Calculated properties

Task: estimate the HSE06 result for antisite gallium on the arsenic sublattice in gallium arsenide (charge +1, spin 3/2, about Td symmetry, nucleus: Ga with 4 As at 2.45 to 2.47 Å, 6.21 Å from the atom with the most spin, mean of 12 alike) (remark: the ground state is unsure; the isotropic part lacks core polarization).
Answer: ⁶⁹Ga principal hyperfine coupling constant (smallest in magnitude) 6.56 MHz, middle principal value of A(⁶⁹Ga) by magnitude 6.77 MHz and ⁶⁹Ga principal hyperfine coupling constant (largest in magnitude) 13.2 MHz

Q: What does HSE06 give for Ga on Zn's site next to interstitial O in InGaZnO4 (P2/m) (Ga and Zn ordered in rows, charge 0, spin 1/2, about C1 symmetry, nucleus: Ga with 5 O at 1.81 to 2.18 Å, 1.81 Å from the atom with the most spin) (remark: this charge is never the stable one; the isotropic part lacks core polarization)?
A: The ⁶⁹Ga principal hyperfine coupling constant (smallest in magnitude) is -69.0 MHz, the middle principal value of A(⁶⁹Ga) by magnitude is -71.1 MHz and the ⁶⁹Ga principal hyperfine coupling constant (largest in magnitude) is -73.3 MHz.

Q: What does HSE06 give for a vacancy on the gallium sublattice in gallium nitride (charge 0, spin 3/2, about C3v symmetry, nucleus: Ga with 4 N at 1.94 to 1.96 Å, 4.93 Å from the atom with the most spin) (remark: the isotropic part lacks core polarization)?
A: The ⁶⁹Ga principal hyperfine coupling constant (smallest in magnitude) is -2.83 MHz, the middle principal value of A(⁶⁹Ga) by magnitude is -2.83 MHz and the ⁶⁹Ga principal hyperfine coupling constant (largest in magnitude) is -3.00 MHz.

Task: estimate the HSE06 result for an aluminum dopant on a gallium site neighboring the oxygen self-interstitial in beta-gallium oxide (charge -1, spin 1/2, on the Ga site with 6 O at a mean 2.00 Å, about C1 symmetry, nucleus: Ga with 6 O at 1.93 to 2.15 Å, 2.54 Å from the atom with the most spin) (remark: this charge is never the stable one; the isotropic part lacks core polarization).
Answer: ⁶⁹Ga principal hyperfine coupling constant (smallest in magnitude) -29.6 MHz, middle principal value of A(⁶⁹Ga) by magnitude -30.0 MHz and ⁶⁹Ga principal hyperfine coupling constant (largest in magnitude) -32.3 MHz

Task: estimate the HSE06 result for Ga on Si's site in alpha-quartz SiO2 (P3221) (charge 0, spin 1/2, about C1 symmetry, nucleus: Ga with 4 O at 1.76 to 2.00 Å, part of the defect, 2.0 Å from the atom with the most spin) (remark: HSE06, which gave the structure, may spread the hole too far; the isotropic part lacks core polarization).
Answer: ⁶⁹Ga principal hyperfine coupling constant (smallest in magnitude) -36.1 MHz, middle principal value of A(⁶⁹Ga) by magnitude -37.2 MHz and ⁶⁹Ga principal hyperfine coupling constant (largest in magnitude) -40.4 MHz